Calculated properties

According to r2SCAN with HSE06 band edges, YIr2 on top of GaN(000-1) (remark: this method failed its lab check) has an electron barrier of 0.20 eV and a hole barrier of 2.95 eV.

According to r2SCAN+rVV10, Fm-3m HfN(100) on Fd-3m LaMg2(100) has a work of separation of 1.89 J/m², a shortest distance across of 2.27 Å and a contact potential of -1.20 eV.

At the r2SCAN+rVV10 with HSE06 band edges level, Ba(110) on Hf-terminated orthorhombic perovskite-structured SrHfO3(010) shows an electron barrier of 0.72 eV.

According to r2SCAN+rVV10, Pnma Ir2Si(001) on Immm V3B4(001) has a work of separation of 4.81 J/m², a shortest distance across of 2.25 Å and a contact potential of 1.10 eV.

According to r2SCAN+rVV10, a cubic Au(111)/tetragonal Bi2O2Se(103) stack (remark: this method failed a lab check: work of separation) has a work of separation of 0.96 J/m².

At the r2SCAN+rVV10 level, a cubic Nb(111)/trigonal La2O3(0001) stack (remark: this method failed a lab check: work of separation) shows a work of separation of 1.79 J/m².

According to r2SCAN+rVV10, a hexagonal BN(0001)/cubic Ir(111) stack (remark: an idealized interface; this method failed its lab check) has an inverse interface capacitance with relaxed ions of -1.7 m²/F and an added equivalent oxide thickness with relaxed ions of -0.6 Å.

According to DFT-r2SCAN, a-HfO2 with a Ni3Ru metal gate (remark: a learned potential made the glass; this method failed a lab check: effective work function on HfO₂) has an effective work function of 4.300 eV.